Computed values

[rev-vdW-DF2] YOBr (R-3m): calculated density = 4.91 g cm⁻³
[DFT-HSE06] Si2O3S (C2): computed minimum vertical gap between the valence and conduction bands = 6.06 eV
[DFT-r2SCAN] Co7Ni (R-3m): ΔEf = 0.00 eV/atom
[DFT-r2SCAN] CsRu(PO4)2 (C2/m): calculated density = 3.78 g cm⁻³, E_coh = 5.04 eV/atom